Compound  Space group  Case  Theory  Result
lithium tetraiodoaluminate  #82  -1.5% biaxial strain in the (100) plane  HSE06  volume per atom 42.9 Å³/atom
TiNb2AlC2  #156  -  PET-OMat-S (machine-learned potential)  elastic stiffness c44 132.0 GPa; ν_H 0.226; aggregate compressional wave velocity V_P 7.573 km s⁻¹; speed of sound (shear waves, polycrystal) 4.505 km s⁻¹; Debye temperature Θ_D from the average sound velocity 625.3 K
YInW2O8  #164  -  PBEsol  bulk modulus B 34 GPa
CoCuIn2  #44  -  PBEsol  lowest optical-branch frequency at the BZ center (negative for an imaginary mode) 82.22 cm⁻¹